DFT-r2SCAN predicts that Ga3AlPN3 [Pm] (-1.6% uniaxial strain along [100]) has an a-axis lattice constant of 5.339 Å, a length of lattice vector b of 3.330 Å, a lattice parameter c of 5.828 Å, a mass per unit volume of 4.955 g/cm^3, an average nearest-neighbor distance of 1.984 Å and a shortest P–neighbor distance in the first coordination shell of 2.207 Å.